Simulation summary

According to PET-OMat-S (machine-learned potential), B11 AuTi (space group P4/nmm) (+1% biaxial strain in the (001) plane) has a total energy per atom referenced to zero strain of 1.885 meV per atom and a mean in-plane normal stress in the tension-positive convention of 1.762 GPa.

According to SevenNet-0+D3(BJ) (machine-learned potential), GaAlSTeSe (space group P1) (-0.5% biaxial strain in the (100) plane) has a total energy per atom referenced to zero strain of 0.310 meV per atom and a mean in-plane normal stress in the tension-positive convention of -0.404 GPa.

According to MEAM (force field), NiV (space group P4/mmm) (+0.5% uniaxial strain along [001]) has a total energy per atom referenced to zero strain of 0.318 meV per atom and an applied uniaxial stress (σ > 0 for tension) of 1.638 GPa.

According to PET-OMat-S (machine-learned potential), BFe₅Ge₂ (space group I4/mcm) (+1% biaxial strain in the (100) plane) has a total energy per atom referenced to zero strain of 1.493 meV per atom and a mean in-plane normal stress in the tension-positive convention of 2.082 GPa.

At the DFT (PBEsol) level, C₆CoCs₂N₆Na (space group Fm3̄m) (+2.4% biaxial strain in the (001) plane) shows a total energy per atom referenced to zero strain of 3.358 meV per atom and a mean in-plane normal stress in the tension-positive convention of 1.157 GPa.

At the MACE-MPA-0 (machine-learned potential) level, Bi₂ClGdO₄ (space group P4/mmm) (-3% biaxial strain in the (001) plane) shows a total energy per atom referenced to zero strain of 22.01 meV per atom and a mean in-plane normal stress in the tension-positive convention of -6.943 GPa.

At the PET-OMat-S (machine-learned potential) level, Al₅NbTi₂ (space group I4/mmm) (+2.25% shear strain between [100] and [001]) shows a total energy per atom referenced to zero strain of 2.508 meV per atom and a shear stress of 2.205 GPa.

At the DFT (r2SCAN) level, Zn7HgSe7Te (space group P3m1) (-2% uniaxial strain along [0001]) shows a total energy per atom referenced to zero strain of 3.197 meV per atom and an applied uniaxial stress (σ > 0 for tension) of -2.025 GPa.

At the CHGNet 0.3.0 (machine-learned potential) level, CoFeRu₄Sc₆ (space group P4/mmm) (+3% uniaxial strain along [100]) shows a total energy per atom referenced to zero strain of 2.360 meV per atom and an applied uniaxial stress (σ > 0 for tension) of 1.564 GPa.

According to DFT (LDA), gray As (+2.4% biaxial strain in the (0001) plane, other dimensions held) has a total energy per atom referenced to zero strain of 14.37 meV per atom and a mean in-plane normal stress in the tension-positive convention of 4.513 GPa.

According to SevenNet-l3i5+D3(BJ) (machine-learned potential), Te2O2SeS (space group Pm) (+2% biaxial strain in the (001) plane, other dimensions held) (remark: doubtful: it relaxed to a cell whose proportions differ from the given one's by over 8%) has a total energy per atom referenced to zero strain of 4.541 meV per atom and a mean in-plane normal stress in the tension-positive convention of 1.929 GPa.

At the MACE-MPA-0 (machine-learned potential) level, BaSrGeS4 (space group P21/m) (-0.8% uniaxial strain along [100]) shows a total energy per atom referenced to zero strain of 0.193 meV per atom and an applied uniaxial stress (σ > 0 for tension) of -0.273 GPa.

According to PET-MAD-S 1.6 (machine-learned potential), Al5GaN5As (space group P1) (+2.4% biaxial strain in the (001) plane) has a total energy per atom referenced to zero strain of 13.14 meV per atom and a mean in-plane normal stress in the tension-positive convention of 7.050 GPa.

At the PET-MAD-S 1.6+D3(BJ) (machine-learned potential) level, Pt₂S₂Se₄Ti (space group Cm) (+4.5% shear strain between [100] and [010]) shows a total energy per atom referenced to zero strain of 3.125 meV per atom and a shear stress of 1.439 GPa.

At the MEAM (force field) level, L12 Co₃V (+3% biaxial strain in the (111) plane) shows a total energy per atom referenced to zero strain of 17.47 meV per atom and a mean in-plane normal stress in the tension-positive convention of 7.914 GPa.

At the DFT (PBEsol) level, Au₂CrNi (space group I4̄m2) (-3.6% uniaxial strain along [110]) (remark: doubtful) shows a total energy per atom referenced to zero strain of 14.99 meV per atom.

At the DFT (r2SCAN) level, Ba2PbZr3O9 (space group C2) (+2.4% biaxial strain in the (100) plane) shows a total energy per atom referenced to zero strain of 13.57 meV per atom and a mean in-plane normal stress in the tension-positive convention of 6.079 GPa.

At the EAM (force field) level, CoTa₂ (space group I4/mcm) (-2% biaxial strain in the (110) plane) shows a total energy per atom referenced to zero strain of 10.38 meV per atom and a mean in-plane normal stress in the tension-positive convention of -5.427 GPa.

At the DFT (LDA) level, COS (space group R3m) (+1% biaxial strain in the (10-10) plane) shows a total energy per atom referenced to zero strain of 0.124 meV per atom and a mean in-plane normal stress in the tension-positive convention of 0.310 GPa.

According to DFT (LDA), ordered In₀.₆₂₅Ga₀.₃₇₅Te (space group Pm) (+0.5% biaxial strain in the (001) plane) (remark: doubtful) has a total energy per atom referenced to zero strain of 0.372 meV per atom.

At the CHGNet 0.3.0 (machine-learned potential) level, γ-NOTa (+2.25% shear strain between [100] and [010]) shows a total energy per atom referenced to zero strain of 0.715 meV per atom and a shear stress of 0.780 GPa.

At the DFT (PBEsol) level, Ta₂V₃W (space group R3̄m) (-2% biaxial strain in the (11-20) plane) shows a total energy per atom referenced to zero strain of 14.32 meV per atom and a mean in-plane normal stress in the tension-positive convention of -7.665 GPa.

According to SevenNet-0 (machine-learned potential), Ge₂Mn₂Tm (space group I4/mmm) (-1.5% biaxial strain in the (110) plane) has a total energy per atom referenced to zero strain of 4.865 meV per atom and a mean in-plane normal stress in the tension-positive convention of -3.183 GPa.

According to SevenNet-0 (machine-learned potential), LaO₄W (space group C2/c) (+2% biaxial strain in the (010) plane, other dimensions held) has a total energy per atom referenced to zero strain of 10.33 meV per atom and a mean in-plane normal stress in the tension-positive convention of 5.628 GPa.